{"formula": "hexagonal Co (cobalt)", "sg": "P63/mmc", "case": "decohesion at a (0001) layer of phosphorus atoms substituting for cobalt, 4.78 P per nm² or 1 per 4 primitive cells of the plane, neutral cell, cut between atomic planes 1.98 Å apart", "xc": "DFT (PBEsol)", "remark": "this method missed its lab check", "change in the relaxed work of separation per P atom (its segregation energy from the crystal to the new surface, negative if it embrittles) [eV]": -0.95, "relative change in the relaxed work of separation (from the pure crystal's) [%]": -14.3}
{"formula": "hexagonal Ru (ruthenium)", "sg": "P63/mmc", "case": "decohesion at a (0001) layer of phosphorus atoms substituting for ruthenium, 3.95 P per nm² or 1 per 4 primitive cells of the plane, neutral cell, cut between atomic planes 2.13 Å apart", "xc": "RPBE on rescaled r2SCAN geometries", "remark": "the same calculation in r2SCAN missed its lab check", "change in the relaxed work of separation per P atom (its segregation energy from the crystal to the new surface, negative if it embrittles) [eV]": -1.64, "relative change in the relaxed work of separation (from the pure crystal's) [%]": -20.9}
{"formula": "cubic Al (aluminum)", "sg": "Fm-3m", "case": "decohesion at a (111) layer of phosphorus atoms substituting for aluminum, 3.63 P per nm² or 1 per 4 primitive cells of the plane, neutral cell, cut between atomic planes 2.30 Å apart", "xc": "DFT (r2SCAN)", "remark": "this method missed its lab check", "change in the relaxed work of separation per P atom (its segregation energy from the crystal to the new surface, negative if it embrittles) [eV]": -0.90, "relative change in the relaxed work of separation (from the pure crystal's) [%]": -27.8}